Simulation summary

diamond cubic Si (space group Fd-3m), Au on Si's site next to Ga on Si's site, charge -1, spin 1/2, about Cs symmetry, nucleus: Si with 4 Si at 2.32 to 2.36 Å, 4.69 Å from the atom with the most spin, mean of 2 alike by PBEsol on HSE06 geometries => spin-up minus spin-down electron count in the atom's Voronoi cell 0.016 electrons
ordered Hf0.5Zr0.5O2 (space group Pc), N–N defect pair (N_O–N_O), polar orthorhombic phase, Hf and Zr in alternate (001) planes, charge +3, at a 3-fold site of O and a 4-fold site of O, C1 symmetry, local vibrational mode: the only one, mainly a stretch of N-N by RPBE at r2SCAN's lattice (remark: its lab check passed, but had no case like this) => harmonic vibrational wavenumber 1848 cm⁻¹
rhombohedral LaAlO3 (space group R-3c), vacancy of Al next to a vacancy of O, charge -3, atom: Al with 5 O at 1.91 to 1.92 Å, 1.9 Å from the defect by r2SCAN ΔSCF (remark: such values missed their lab check, which had only other elements) => ΔE_B(Al 2p) relative to the perfect crystal -1.11 eV, Al 2p BE shift due to initial-state effects, relative to the perfect lattice -0.44 eV, final-state contribution to the Al 2p core-level shift relative to the perfect crystal -0.67 eV
AlN(0001) with 2.0 × 10¹⁴ HCl/cm² adsorbed on an initial termination of 75% Al–NH2 and 25% Al–NH3, lateral cell area of 1.00 nm² by r2SCAN+rVV10 (remark: a rebuilt layer, which a real surface needn't reach; the polar slab has an unscreened field) => average Bader charge on added H atoms coordinated to 1 N 0.38 e, mean length of the H-N bonds formed by added H with N coordination number 1 1.026 Å
As dangling bond (backed by two Ga) with added SH near the interface of Al2O3 on As-terminated GaAs(001), 0.7 Å inside the GaAs from interface 1, where its top As-terminated (001) surface meets Al2O3 by HISS (remark: one site in one model; the site was built around H, so may be tight; a lower structure may be missing; the passivant doesn't stay bonded at the defect; the defect moves or rebonds away from this site; not checked against measurements) => passivation reaction energy (negative if exothermic) exchanging atoms with orthorhombic S8 and H2 molecules (Fermi level at mid-gap of GaAs) -0.94 eV, reaction energy for defect + H2S → passivated defect + 1/2 H2 (negative if exothermic), Fermi level at midgap of GaAs -0.44 eV
Ir(CH2CHCH2)3* dissociation into Ir(CH2CHCH2)2* and CH2CHCH2* on H-precovered Ir(211) (5.5 H/nm²), simulation cell of 1.82 nm² in the surface plane by optB88-vdW//rev-vdW-DF2 (remark: the same calculation in rev-vdW-DF2 missed its lab check on clean surfaces' barriers) => activation energy from the adsorbed reactant 0.23 eV, transition-state energy relative to that on the clean surface, both referenced to the gas phase 2.00 eV
AlN (wurtzite), In content 8.33% and Gd content 8.33% of cation sites, zero pressure, one Al40In4Gd4N48 SQS by r²SCAN (remark: not checked against measurements) => cell length a 3.204 Å, c 5.114 Å
hydroxylated α-Al2O3(0001), with 15.3 bridging OH per nm², Al atom (in AlBr2; bonded to 2 Br, and to 3 O of the surface) of the adsorbed product of the step O-H* + AlBr3 → O-AlBr2* + HBr, coverage 0.73 per nm² by PBEsol ΔSCF on r2SCAN+rVV10 geometries (remark: its lab check passed, but had no case like this; its calibration, in a metal, may not carry over; the product may have lower forms) => binding energy E_b of the aluminum 2p3/2 level with respect to the vacuum level of the surface without adsorbates (calibrated to one measured line) 78.40 eV
α-quartz SiO2(10-10) with 7.6 vicinal silanols per nm², etch step (*O)3SiF + HF(g) + HF(g) → (*O)2SiF2 + *OH + HF(g) (HF breaking the Si-O back bond, with a second HF as the proton's relay), periodic slab with a lateral area of 1.31 nm² by r2SCAN+rVV10 (remark: not checked against measurements; the reference surface relaxed to a lower form) => ΔE_ads of the co-adsorbed reactant pair (negative if favorable) -1.36 eV, reaction energy ΔE_r (free reactants → free products) 0.00 eV, reaction energy E_rxn (separated reactants to separated products, best of the sites sampled) -0.42 eV, energy of the adsorbed products relative to the separated reactants -0.35 eV
amorphous Nb2O5, reaction Nb-O + CH3OH → Nb-OCH3 + H-O of one molecule with one Nb-O bond, at one 2.05 Å bond picked for a low transition state, with the attacked Nb bonded to 6 O, and the leaving O to 2 Nb at an angle of 135° to the bond by rev-vdW-DF2 on r2SCAN+rVV10 geometries (remark: not checked against measurements; a learned potential made the glass; the search is unsure in glasses with a metal) => pre-reaction complex (PRC) formation energy from the free gas molecule and the empty glass host -0.68 eV
gas-phase protolysis Ru(Me-amd)2(CO)2 + HI → Ru(Me-amd)I(CO)2 + HMe-amd, HMe-amd: N,N'-dimethylacetamidine, Me-amd: N,N'-dimethylacetamidinate by ωB97X-D3(BJ) => H-N distance (new bond, second product) 1.00 Å, Mayer bond order between the newly bonded H and N atoms in the second product 0.97
otherwise clean Si0.75Ge0.25(001)-2×1, band of the Si-H stretch of SiH bonded to three Si (one mode per cell) at the reacting site before the step Cl* + H* → HCl(g) (at neighbouring atoms of two dimers in one row (Si-Cl and Si-H)), lateral cell size 2.4 nm² by r2SCAN+rVV10 => average bond length for the stretching mode 1.489 Å, Cartesian interatomic force constant along the bond 16.5 eV/Å²
gas-phase oxidative addition Ir(EtCp)(CO) + HCl → IrH(EtCp)Cl(CO) by PBE0-D3(BJ)//ωB97X-D3(BJ) (remark: the same calculation in ωB97M-V missed its lab check on transition metals' reaction enthalpies; strong spin-orbit coupling is left out) => enthalpy change from reactants to products at 298 K -242.9 kJ mol⁻¹
zincblende BN, N-on-B antisite defect (N_B), charge -1, spin 1/2, about Cs symmetry, nucleus: N with 1 N at 1.43 Å and 3 B at 1.54 to 1.61 Å, 2.87 Å from the atom with the most spin, mean of 2 alike by HSE06 => l = 1 component of the spin population in the atom's PAW sphere 0.025 electrons
amorphous Ga-Zn-O with Ga:Zn = 1:1, Zn atom (bonded to 4 O; 3.03 Å from the defect) at interstitial H (charge +1; as a hydroxyl; nearest metals Ga at 2.3 Å, Ga at 2.3 Å, Zn at 2.4 Å, Ga at 2.7 Å and Zn at 3.0 Å) by LAK on r2SCAN geometries (remark: such values missed their lab check; a learned potential made the glass; includes a lasting rearrangement of the glass; the sign means little, as η is near 1) => electric quadrupole interaction constant C_Q(⁶⁷Zn) 20.6 MHz
OH adsorbed on bare RuO2(110), coverage 0.85 per nm², intact by vdW-DF2 (remark: the same calculation in r2SCAN+rVV10 missed its lab check) => adsorption energy, defined as E(adsorbate/surface) − E(surface) − E(free adsorbate) -2.70 eV